First-principles data

Ta3Nb4VN8 (space group Cm, monoclinic)
functional: r2SCAN
energy of formation: -1.3 eV/atom

Hg2PCl (space group R3m)
functional: PET-MAD-S 1.6 (machine-learned potential)
remark: doubtful: it includes the strain energy of another functional's geometry
energy of formation: -0.2 eV/atom

W3SnS6Se2 (space group Pm, monoclinic)
functional: r2SCAN+rVV10
remark: doubtful: it includes the strain energy of another functional's geometry
energy of formation: -0.6 eV/atom

Ti6AlSiC4 (space group P-6m2)
functional: r2SCAN+rVV10
remark: doubtful: it includes the strain energy of another functional's geometry
energy of formation: -1.0 eV/atom

VTi2C2N (space group P-3m1, trigonal)
functional: PBEsol
energy of formation: -1.2 eV/atom

In2GaAlS6 (space group Cm, monoclinic)
functional: PBE
remark: doubtful: it includes the strain energy of another functional's geometry
energy of formation: -0.6 eV/atom

Zn5S4Se (space group I-4m2, tetragonal)
functional: PBEsol
energy of formation: -0.8 eV/atom

MoSi2C3 (space group P3m1, trigonal)
functional: SevenNet-l3i5 (machine-learned potential)
energy of formation: 0.0 eV/atom